According to LAK ΔSCF on r2SCAN geometries, a Ga atom (neighbours O at 1.83, 1.83, 1.85 and 1.92 Å; nearest metal Zn at 3.02 Å) in InGaZnO4 in a low-density amorphous state at 5.24 g/cm³ (defect-free, quenched sample 6) (remark: not checked against measurements; a learned potential made the glass) has a XPS chemical shift ΔEb of the Ga 2p level relative to its mean in the defect-free film of -0.16 eV.

At the HSE06 (partly with r2SCAN force constants) + T-matrix and Boltzmann transport level, Pt incorporated on the Al sublattice (Pt_Al) in Al1 N1 (neutral, 3 unpaired electrons, 1e20 defects/cm³) (remark: the same calculation in r2SCAN missed its lab check; leaves out scattering by the defect's spin or reorientation) shows a mean phonon-defect scattering rate τ⁻¹ at 2 THz from the mass perturbation VM alone of 9.0 ns⁻¹, a mean phonon-defect scattering rate τ⁻¹ at 3 THz from the mass perturbation VM alone of 190 ns⁻¹, a mean phonon-defect scattering rate τ⁻¹ at 4 THz from the mass perturbation VM alone of 500 ns⁻¹, a mean phonon-defect scattering rate τ⁻¹ at 6 THz from the mass perturbation VM alone of 83 ns⁻¹, a mean phonon-defect scattering rate τ⁻¹ at 8 THz from the mass perturbation VM alone of 57 ns⁻¹ and a mean phonon-defect scattering rate τ⁻¹ at 12 THz from the mass perturbation VM alone of 76 ns⁻¹.